Computed values

With r2SCAN, we obtain for Cl at the Σ13 (431)[-111] symmetric tilt grain boundary in bcc Mo (one solute atom per 1.01 nm²) (remark: not checked against measurements) a FS segregation energy with the solute staying at the site exposed by cleavage, substitutional site in bulk Mo as zero (negative = bound) of -6.21 eV.